DFT results

## interstitial O near the interface of Si4O5N2 on Si(001), 5.0 Å into the amorphous Si4O5N2 from interface 2, bonded to 1 N + 1 Si at charge 0, bonded to 2 Si at charge -2
DFT-HSE06 results
remark: one site in one model; a metastable level; not converged with the cell's size; its depth differs with its charge; this method missed its lab check; includes rebonding
mass-weighted structural difference between the equilibrium geometries in charge states 0 and -1: 16.2 amu^½ Å

## TiSi2 in Fddd, Ti-Si divacancy, with a the shortest axis and c the longest
r²SCAN + transition-state theory with r²SCAN vibrations results
remark: this method missed its lab check on diffusion in compounds; a lower path may exist
log10 of the defect diffusion coefficient along the b axis in cm²/s at 300 °C: -16.0

## gas-phase abstraction Ru(cymene)(tmm) + H → Ru(cyclo[C(CH(CH3)2)CHCHC(CH2)CHCH])(tmm) + H2, cymene: p-cymene, tmm: trimethylenemethane
transition-state theory with Eckart tunneling on PW6B95-D3(BJ)//ωB97X-D3(BJ) results
remark: not checked against measurements
log10 k at 100 °C (high-pressure limit, k in cm³ molecule⁻¹ s⁻¹): -13.1
log10 k at 200 °C (high-pressure limit, k in cm³ molecule⁻¹ s⁻¹): -12.7
log10 k at 300 °C (high-pressure limit, k in cm³ molecule⁻¹ s⁻¹): -12.4
log10 k at 400 °C (high-pressure limit, k in cm³ molecule⁻¹ s⁻¹): -12.2

## clean (110) surface of tungsten in comparison with amorphous SiO2 bearing 4.1 OH per square nanometer, initial uptake of (cyclopentadienyl)tris(dimethylamido)hafnium after the inhibitor isopropanol (100 Pa; a full layer wherever it stays), gas-phase precursor at a pressure of 10 Pa
transition-state theory on rev-vdW-DF2//r²SCAN+rVV10 (no better than guessing on published processes) results
remark: this method missed its lab check on sticking probabilities; first steps on ideal surfaces, not a film's selectivity; one patch of a glass that a learned potential made; the slab has a lower form; this approach missed its lab check on selectivity; uptake on SiO2 is rough; uptake on W(110) is rough
log10[uptake rate on W(110) / uptake rate on SiO2] at 150 °C: -26.4
log10[uptake rate on W(110) / uptake rate on SiO2] at 250 °C: -23.5
log10[uptake rate on W(110) / uptake rate on SiO2] at 350 °C: -21.4